{"formula": "monoclinic ZrSnSSe3", "sg": "#8", "case": "sheet, 2 layers", "xc": "PBE+D3(BJ)", "average nearest-neighbor distance [Å]": 2.621, "vertical height h between the lowest and highest atoms [Å]": 9.370, "avg. interlayer spacing [Å]": 6.082}
{"formula": "trigonal ordered Hg0.5Zn0.5S0.75Se0.25", "sg": "#156", "case": "(11-20) surface, 8.2 Å film", "xc": "PBE", "average nearest-neighbor distance [Å]": 2.400, "z_max − z_min of the slab's atomic positions [Å]": 6.844, "shortest interatomic contact [Å]": 2.283}
{"formula": "B1 MgO", "case": "(001) surface, 12.6 Å film", "xc": "PBEsol", "average nearest-neighbor distance [Å]": 2.102, "z_max − z_min of the slab's atomic positions [Å]": 10.59, "shortest interatomic contact [Å]": 2.090}
{"formula": "ZrTiNbN3", "sg": "Imm2", "case": "(010) surface, 6.6 Å film", "xc": "PBEsol", "average nearest-neighbor distance [Å]": 2.106, "z_max − z_min of the slab's atomic positions [Å]": 4.598, "shortest interatomic contact [Å]": 2.004}